First-principles data

1. CaLaIr in No. 107, cell parameters taken from CaLaNi: DFT (r2SCAN) (remark: doubtful) average DOS within approximately ±0.2 eV of the Fermi level 0.620 states/eV per atom, mean Fermi velocity ⟨v_F⟩ 2.313 10⁵ m/s
2. Zr2Sn in I4/mmm: DFT (r2SCAN) average DOS within approximately ±0.2 eV of the Fermi level 0.536 states/eV per atom, mean Fermi velocity ⟨v_F⟩ 2.959 10⁵ m/s, modulus of rigidity (Hill average) 53.06 GPa, E_VRH 137.1 GPa, second-order elastic constant C11 151.3 GPa, second-order elastic constant C12 110.5 GPa
3. ScZrSi2Sb2 in No. 99: optB86b-vdW average DOS within approximately ±0.2 eV of the Fermi level 0.463 states/eV per atom
4. V5Pt in No. 65: DFT (PBEsol) average DOS within approximately ±0.2 eV of the Fermi level 0.851 states/eV per atom, modulus of rigidity (Hill average) 80.88 GPa, E_VRH 216.5 GPa, Poisson's ratio (Hill) 0.339, polycrystalline longitudinal elastic wave velocity v_l 5.926 km/s, shear sound speed (polycrystalline) 2.928 km/s